compound  symmetry  case  theory  remark  surface energy per unit area [J/m^2]
NiAs-type MgTe(10-10)  -  7.2 Å thick  LDA  -  0.56
GaInNSb(11-20)  R3m  7.8 Å thick  PBEsol  -  0.34
MgPb2SeTe2(110)  I4mm  6.3 Å thick  PBE  -  0.11
TaGe2Sb(11-20)  R3m  5.5 Å thick  PET-MAD-S 1.6 (machine-learned potential)  -  0.91
Ta2CAl(11-20)  R-3m  7.7 Å thick  MS2  doubtful: it includes the strain energy of another functional's geometry  2.79
ordered AlAs0.5Sb0.5(11-20)  P3m1  8.4 Å thick  PBEsol  doubtful: it includes the strain energy of another functional's geometry  0.57
rock salt AgCl(110)  Fm-3m  21.2 Å thick  PBEsol  -  0.38
anti-CdI2-type Ti2O(10-10)  -  12.9 Å thick  PBE  -  2.60
Fe2C  Pnnm  (001) surface, 5.6 Å film  CHGNet 0.3.0 (machine-learned potential)  -  1.87
SnS(010)  Pnma  4.0 Å thick  LDA  doubtful: it includes the strain energy of another functional's geometry  0.42
ordered In0.5Ga0.5As(11-20)  P3m1  6.3 Å thick  PBE  -  0.42
ScInO3  R3c  (11-20) surface, 8.1 Å film  MACE-MPA-0 (machine-learned potential)  -  1.31
orthorhombic TiCaO3(100)  Pnma  5.4 Å thick  rigid-ion Morse (force field)  -  1.53
ordered In0.2Ga0.4Al0.4Sb(11-20)  R3m  8.9 Å thick  PBE  -  0.42
CdMnTe2  P-3m1  (10-10) surface, 11.0 Å film  MACE-MPA-0 (machine-learned potential)  not the ground state  0.22
LaAuO2  R-3m  (11-20) surface, 3.9 Å film  PBE  -  0.54
MgZnO2  P4/mmm  (110) surface, 17.0 Å film  r2SCAN  -  0.95
rock-salt ScN  Fm-3m  (110) surface, 15.8 Å film  MACE-MPA-0 (machine-learned potential)  -  2.55
ordered LiCl0.5I0.5(11-20)  R-3m  10.0 Å thick  PET-OMat-S (machine-learned potential)  -  0.14
Sn2SiC(11-20)  R3m  5.8 Å thick  PET-OMat-S (machine-learned potential)  -  0.61
AlN  Fm-3m  (110) surface, 10.0 Å film  LAK  doubtful: it includes the strain energy of another functional's geometry  3.45
ordered CdS0.5Se0.5(11-20)  R-3m  4.0 Å thick  PW91  -  0.40
W3GeSi5(010)  Fmm2  20.7 Å thick  PBE  -  2.30
ordered In0.5Ga0.25Al0.25Sb(010)  Cm  4.5 Å thick  PET-OMat-S (machine-learned potential)  -  0.35